free-standing (111) slab of cubic (Fm-3m) HfO2 with 5 cation layers, NH groups replacing surface oxygen one for one, 2 per 44 Å² on each face | r2SCAN on r2SCAN+rVV10 geometries (remark: not checked against measurements; the film left that phase as it relaxed, and what it became depends on the search; sensitive to the arrangement of H) | abs(E_vac(top face) − E_vac(bottom face)): 0.00 eV
a free-standing (112) film of 8 cation layers cut from tetragonal (P42/nmc) Hf0.5Zr0.5O2, indexed on a 3.6 × 3.6 × 5.2 Å cell, Hf and Zr in alternate planes, with 1 × (O replaced by NH) on each face per 37 Å² cell | PBEsol on r2SCAN+rVV10 geometries (remark: not checked against measurements; it may have no barrier to the lower form; sensitive to the arrangement of H; only metastable) | abs(E_vac(top face) − E_vac(bottom face)): 0.00 eV
free-standing (111) slab of cubic (Fm-3m) ZrO2 with 5 cation layers, NH groups replacing surface oxygen one for one, 2 per 45 Å² on each face | r2SCAN+rVV10 (remark: not checked against measurements; the film left that phase as it relaxed, and what it became depends on the search; sensitive to the arrangement of H) | abs(E_vac(top face) − E_vac(bottom face)): 0.00 eV
a free-standing (0001) film of 4 cation layers cut from hexagonal (P-3m1) La2O3, indexed on a 3.9 × 3.9 × 6.1 Å cell, 2×2 cell, with 3 × (O replaced by NH) on each face per 53 Å² cell | LDA on r2SCAN+rVV10 geometries (remark: not checked against measurements; sensitive to the arrangement of H) | abs(E_vac(top face) − E_vac(bottom face)): 0.00 eV